* Sr2Pd2Ag (space group C2/m): DFT-HSE06 average DOS within approximately ±0.4 eV of the Fermi level 0.299 states/eV per atom
* MgLu2N (space group P63/mmc): rev-vdW-DF2 average DOS within approximately ±0.2 eV of the Fermi level 0.930 states/eV per atom